Simulation summary

Formula; Space group; System; Method; Remark; CBM effective mass [m_e]
monoclinic K4Cl2IBr; P2/m, #10; (1,1) superlattice; PBE; -; 0.41
Al2AsP; P3m1; 1 + 1 superlattice; r²SCAN; -; 0.32
orthorhombic CaBrCl; P21212, #18; (2,2) superlattice; LDA; -; 0.80
Cs2AgAuO2; Amm2; 2 + 2 superlattice; r²SCAN; -; 0.94
monoclinic Mo2W2S4Se3Te; Pm, #6; (2,2) superlattice; LDA; -; 0.65
monoclinic InGa2AlAs2P2; Pm, #6; (2,2) superlattice; PBEsol; -; 0.08
trigonal GaAlAs2; P3m1, #156; -; PBEsol; -; 0.07
tetragonal Ca2TeSe; P4/mmm, #123; (1,1) superlattice; PBE+rVV10L; doubtful; 0.35